PET-OMAD-S (machine-learned potential) predicts that hexagonal Sc6Sn2Si in P-62m has a lowest optical phonon at the zone centre (negative if imaginary) of 93.83 cm⁻¹.

DD-RSH-CAM predicts that phosphorus on the selenium site (site 2 of 4) in trigonal Cd3SSe2 in P3m1 (8.33% P-doped) has a calculated gap between filled and empty levels of 0.000 eV.

DFT (PBEsol) predicts that a neutral oxygen interstitial in monoclinic In7GaAs6Sb2 in Pm (vs. pure elements, 32 atoms/cell) has a formation energy of -1.21 eV.

MS0 gives a neutral antimony-on-silver antisite defect (6-fold site) in trigonal LaAg3Sb2 in P-3m1 (vs. pure elements, 36 atoms/cell) (remark: doubtful: it includes the strain energy of another functional's geometry) a formation energy of 1.27 eV.

DFT (PBEsol) predicts that the (001) surface plane of monoclinic PdAgF4 in P2_1/c (slab thickness = 8.4 Å) has a surface energy of 0.33 J/m².

hybrid DFT (HSE06) predicts that a neutral arsenic vacancy defect (site 2 of 3) in monoclinic Al8P2As3Sb3 in Cm (vs. pure elements, 32 atoms/cell) (remark: doubtful: it includes the strain energy of another functional's geometry) has a formation energy of 4.29 eV.

DFT (PBEsol) predicts that a neutral lanthanum-on-copper antisite defect (4-fold site) in orthorhombic CaLa2Cu4Si4 in Immm (periodic cell with 33 atoms) has a density of states within about 0.4 eV of the Fermi level of 0.486 states/eV per atom.

PET-OMat-S (machine-learned potential) predicts that tetragonal NiAuSn4 in P4/mmm has a shear modulus (Hill average) of 12.63 GPa, a Young's modulus (Hill average) of 35.67 GPa, an elastic constant C11 of 88.66 GPa, an elastic constant C12 of 63.89 GPa, an elastic constant C13 of 53.09 GPa and an elastic constant C33 of 93.46 GPa.

r²SCAN+rVV10 gives a 2D form of orthorhombic GeS (thickness of 4 layers) a cleavage energy of 0.49 J/m².

r²SCAN-L predicts that potassium on the barium site in rhombohedral Ba2Mg17 in R-3m (1 out of 4) (remark: doubtful: it includes the strain energy of another functional's geometry) has a substitution energy of 1.26 eV.

HSE06+D3(BJ) gives a 2D form of monoclinic SbSeCl in P2_1/m (thickness of 3 layers) a calculated smallest direct gap of 1.741 eV and a hole mass (harmonic mean over directions) of 1.188 m_e.

DFT (r2SCAN) predicts that the (11-20) surface plane of trigonal Li3AcBi2 in P-3m1 (slab thickness = 4.8 Å) has an ionization potential of 3.81 eV.

rVV10 predicts that a neutral sulfur vacancy defect (site 3 of 4) in monoclinic Pt4S4Se3Te in Pm (periodic cell with 24 atoms) has a density of states within about 0.4 eV of the Fermi level of 0.327 states/eV per atom.

DFT (r2SCAN) gives Rh12CoNi3 in P4/mmm a density of states within about 0.4 eV of the Fermi level of 1.064 states/eV per atom, a spin polarisation near the Fermi level of -21.94 % and a largest spin moment on one atom of 2.244 μB.

DFT (r2SCAN) gives sulfur on the phosphorus site (site 2 of 5) in monoclinic In4Ga2P5As in Cm (1 out of 15) a lattice constant a of 13.50 Å, a lattice constant b of 4.133 Å, a lattice constant c of 11.56 Å, a mean distance from the doped site to its 4 nearest neighbours of 2.588 Å and a change in volume per atom of 0.579 %.

DFT (r2SCAN) gives iron on the gold site in cubic Ni3AuO in Pm-3m (1 out of 7) a substitution energy of 0.20 eV.